When O on N's site next to interstitial H in wurtzite AlN [P63mc] (charge +1, spin 1/2, about Cs symmetry, nucleus: N with 4 Al at 1.89 to 1.92 Å and 1 H at 2.14 Å, 2.14 Å from the atom with the most spin) is calculated with r2SCAN on HSE06 geometries (remark: this charge is never the stable one; in a test radical the isotropic part was over 25% off the all-electron value), the ¹⁴N isotropic hyperfine coupling constant is 9.85 MHz and the axial part b of the ¹⁴N hyperfine interaction (A∥ = a_iso + 2b) is 3.05 MHz. When a N–F defect pair (Nᵢ–F_C) in 4H-silicon carbide (4H polytype, charge +1, spin 1/2, on the hexagonal site of C, about Cs symmetry, nucleus: N with 3 Si at 1.78 to 1.86 Å and 1 F at 1.96 Å, part of the defect and with the most spin) is calculated with r2SCAN on HSE06 geometries (remark: a lower, rearranged state exists; in a test radical the isotropic part was over 25% off the all-electron value), the ¹⁴N isotropic hyperfine coupling constant is 55.3 MHz and the axial part b of the ¹⁴N hyperfine interaction (A∥ = a_iso + 2b) is 36.7 MHz. We ran DFT-HSE06 on a H–C defect pair (Hᵢ–C_N) in beta-silicon nitride (charge -1, spin 1/2, on the N site with 3 Si at a mean 1.74 Å, about Cs symmetry, nucleus: N with 3 Si at 1.71 to 1.74 Å, 1.74 Å from the atom with the most spin, mean of 2 alike, the lower in isotropic coupling's size of 2 such) (remark: this charge is never the stable one) and found that its ¹⁴N isotropic hyperfine coupling constant is 13.6 MHz, its axial part b of the ¹⁴N hyperfine interaction (A∥ = a_iso + 2b) is 1.12 MHz, its quadrupolar coupling constant CQ for nitrogen-14 is -2.35 MHz, its electric field gradient asymmetry parameter is 0.09, its spin density integrated over the atom's Voronoi cell is 0.042 electrons and its s contribution to the site's PAW-sphere spin magnetisation is 0.004 electrons. We ran r2SCAN on HSE06 geometries on a N-on-O antisite defect (N_O) in disilicon dinitride oxide (Si₂N₂O) [#36] (charge +1, spin 1, about Cs symmetry, nucleus: N with 2 Si at 1.77 Å, part of the defect and with the most spin) (remark: HSE06, which gave the structure, may spread the hole too far; in a test radical the isotropic part was over 25% off the all-electron value) and found that its ¹⁴N isotropic hyperfine coupling constant is 40.2 MHz and its axial part b of the ¹⁴N hyperfine interaction (A∥ = a_iso + 2b) is -17.8 MHz.